r2SCAN+rVV10 gives Ge(100)-(2×1):H,OH (one OH and one H per dimer, every OH on the same side of the row) after substituting F for 0.8 OH per nm² (1.28 nm² cell) a number of broken back bonds in the cell of 0.
r2SCAN+rVV10 gives hydroxylated α-Al2O3(1-102), with 4.1 terminal OH and 4.1 bridging OH per nm², after adsorbing 4.9 HCl per nm² (1.22 nm² cell) (remark: the starting surface has a lower form) a number of broken back bonds in the cell of 0.